Computed values

A surface Ni atom (bonded to 6 Al and 4 Ni, and to Sn of the adsorbate; 0.1 Å below the adsorbate-free surface's top heavy atom) beside intact adsorbed Sn(NMe2)4 on clean NiAl(110) (coverage 1.08 per nm²) was studied in PBEsol ΔSCF on r²SCAN+rVV10 geometries (remark: its lab check passed, but had no case like this; partly dissociated, with a bond stretched by over 18%), where its Ni 2p3/2 binding energy (referenced to the Fermi level, calibrated to one measured line) equals 852.94 eV and its ΔE$_B$(Ni 2p3/2) relative to the substrate line equals 0.07 eV.
A surface Ni atom (bonded to H and 5 Si, and to Si of the adsorbate; 0.2 Å above the adsorbate-free surface's top heavy atom) beside intact adsorbed SiH4 on clean NiSi(010) slab (Miller indices referred to the Pnma cell with b shortest) (coverage 0.89 per nm²) was studied in PBEsol ΔSCF on r²SCAN+rVV10 geometries (remark: its lab check passed, but had no case like this; the thin slab distorts; the surface is metastable, as it has a lower form; its calibration, in a metal, may not carry over; at best metastable, as a reacted form is lower), where its Ni 2p3/2 binding energy (referenced to the Fermi level, calibrated to one measured line) equals 853.21 eV.